2H-AlN, Li-Si pair (Li_Al–Si_Al), charge 0, C1 symmetry, atom: the defect's Si, with 4 N as neighbours / r2SCAN / Einstein wavenumber ν̃_E in the stiffest direction with the remaining atoms held fixed: 603 cm^-1 / second-highest vibrational wavenumber from the single-atom partial Hessian (all other atoms frozen): 535 cm^-1 / lowest principal Einstein frequency of the atom with the rest of the lattice held fixed: 523 cm^-1
hydrogen transfer from CH3OH* to the Sc/Si-terminated ScSi(010) surface (c < a < b axis convention) to give CH2OH* and H* / harmonic transition-state theory on optB88-vdW//rev-vdW-DF2 (remark: the same calculation in rev-vdW-DF2 missed its lab check on barriers) / log10(kf/s⁻¹) at 200 °C: 1.3 / log10(kf/s⁻¹) at 300 °C: 3.1 / log10(kf/s⁻¹) at 400 °C: 4.4 / log10 of the reverse rate coefficient in s⁻¹ per surface site at 300 °C, for unit coverages of the reacting species: 1.2 / log10 of the reaction probability per gas-surface collision at 300 °C: -4.5